DFT results

Q: What does OFR2 give for MgBiF₆ [R3̄m] (at 8 GPa)?
A: The cell volume per atom is 11.7 Å^3/atom.

Task: estimate the MACE-MPA-0 (machine-learned potential) result for MgZrPd₂ [P4/mmm].
Answer: cell volume per atom 17.7 Å^3/atom